First-principles data

At the PBEsol+D3(BJ) level, RbK3Sn2I12 [#1] shows an energy of mixing from K2SnI6 and Rb2SnI6 in the P21/c structure of 2.267 meV/atom.